Simulation summary

Formula; Symmetry; Case; Method; Remark; E_form [eV]
Y5ZrSb6; C2/m; neutral vacancy on the Sb sublattice (site 2 of 2), 36-atom cell, from the pure elements; DFT-r2SCAN; -; 3.62
La2GeMoO8; I-4; neutral vacancy on the Ge sublattice, 48-atom cell, from the pure elements; AM05; doubtful: it includes the strain energy of another functional's geometry; 11.31
In2Ga4Te5Se; -; neutral vacancy on the Te sublattice (site 5 of 5) in a sheet, 36-atom cell, from the pure elements; SevenNet-l3i5+D3(BJ) (machine-learned potential); -; 1.64
KCuH2; C2/m; neutral K vacancy, 32-atom cell, from the pure elements; DFT (LDA); doubtful: it includes the strain energy of another functional's geometry; 1.93
Ta5Nb2MoC8; C2/m; neutral antisite Nb on the Ta sublattice (site 2 of 4), 32-atom cell, from the pure elements; DFT-PBEsol; -; 0.09
NbMoS2Se2; Imm2; neutral vacancy on the Nb sublattice (next to 4 S and 2 Se), 24-atom cell, from the pure elements; SG4; doubtful: it includes the strain energy of another functional's geometry; 5.47
Zr3Nb2Ge3; P6_3/mcm; neutral vacancy on the Nb sublattice, 32-atom cell, from the pure elements; DFT-r2SCAN; -; 2.10
EuFe4P12; Im-3; neutral O interstitial defect, 34-atom cell, from the pure elements; DFT-r2SCAN; doubtful: it includes the strain energy of another functional's geometry; 0.07
Y3Ni8Ga; Cm; neutral antisite Ga on the Y sublattice (next to 1 Ga, 12 Ni and 3 Y), 36-atom cell, from the pure elements; DFT-PBEsol; doubtful: it relaxed to a cell whose proportions differ from the given one's by over 8%; 0.71
Ti6RuCu5; P4mm; neutral vacancy on the Cu sublattice (site 3 of 5), 48-atom cell, from the pure elements; PET-OMat-S (machine-learned potential); -; 1.20
MnCoSi2; P4/mmm; neutral antisite Co on the Mn sublattice, 32-atom cell, from the pure elements; rSCAN; doubtful: it includes the strain energy of another functional's geometry; 0.19
Sc2TeS; R3m; neutral Te vacancy, 28-atom cell, from the pure elements; DFT (LDA); doubtful: it includes the strain energy of another functional's geometry; 3.93
ordered Mg0.4Zn0.6S0.8Se0.2; Imm2; neutral vacancy on the Zn sublattice (site 1 of 3), 30-atom cell, from the pure elements; r2SCAN+D4; doubtful: it includes the strain energy of another functional's geometry; 4.62
La4Zn3Bi8; Fmm2; neutral antisite Zn on the Bi sublattice (site 2 of 3), 30-atom cell, from the pure elements; DFT (LDA); doubtful: it includes the strain energy of another functional's geometry; 1.44
PbCd2Se3; C2/c; neutral F interstitial, 36-atom cell, from the pure elements; optPBE-vdW; doubtful: it includes the strain energy of another functional's geometry; -1.78
Ti6Rh7Al16; Fm-3m; neutral Mg interstitial defect, 29-atom cell, from the pure elements; r2SCAN+rVV10; -; 0.01
C15 PuPt2; -; neutral vacancy on the Pu sublattice, 24-atom cell, Pt-rich; GAM; doubtful: it includes the strain energy of another functional's geometry; 0.36
HgZnTe2; P1; neutral Te vacancy (site 1 of 6), 24-atom cell, from the pure elements; DFT-HSE06; -; 1.93
YFeC; P4_2/mmc; neutral vacancy on the Y sublattice, 24-atom cell, from the pure elements; DFT (LDA); doubtful: it includes the strain energy of another functional's geometry; 6.76
SrAu3Ag2; P6/mmm; neutral antisite Ag on the Au sublattice, 36-atom cell, from the pure elements; SOGGA; -; 0.29
ScPtAu; I4mm; neutral antisite Au on the Sc sublattice, 27-atom cell, from the pure elements; PET-OMat-S (machine-learned potential); -; 2.78
CoPbO6At; P312; neutral vacancy on the O sublattice, 27-atom cell, from the pure elements; DFT (LDA); doubtful: it includes the strain energy of another functional's geometry; 0.58
In5As2Sb3; C2/m; neutral Sb-on-In antisite (site 3 of 3), 30-atom cell, from the pure elements; MACE-MPA-0 (machine-learned potential); -; 0.12
Y2ScNiCu2Al3; Amm2; neutral vacancy on the Cu sublattice, 36-atom cell, from the pure elements; DFT-PBEsol; -; 1.03
BiSb2GaTe6; P1; neutral vacancy on the Te sublattice (next to 2 Ga), 30-atom cell, from the pure elements; MACE-MPA-0+D3(BJ) (machine-learned potential); -; 1.13
La5GeSe4; I4/m; neutral vacancy on the La sublattice (next to 1 Ge and 5 Se), 30-atom cell, from the pure elements; SevenNet-l3i5 (machine-learned potential); -; 2.53
ordered In0.75Al0.25P0.5As0.5; P3m1; neutral native Al interstitial, 32-atom cell, from the pure elements; WC; doubtful: it includes the strain energy of another functional's geometry; 1.94
ordered CdS0.25Se0.5Te0.25; Amm2; neutral vacancy on the Se sublattice, 32-atom cell, from the pure elements; DFT (LDA); doubtful: it includes the strain energy of another functional's geometry; 2.68
Sr2Mg4InGe3; P-4m2; neutral antisite Mg on the Ge sublattice (4-fold site), 30-atom cell, from the pure elements; DFT-PBEsol; -; 0.58
Cu3In2; P-3m1; neutral vacancy on the Cu sublattice (11-fold site), 45-atom cell, Cu-rich; DFT-r2SCAN; -; 0.29
NbWRuCo5; Pmm2; neutral vacancy on the Nb sublattice, 32-atom cell, from the pure elements; DFT-r2SCAN; -; 4.22
Ag5Cu3; Cm; neutral Cu vacancy (next to 8 Ag and 4 Cu), 32-atom cell, Cu-rich; r2SCAN+rVV10; -; 0.86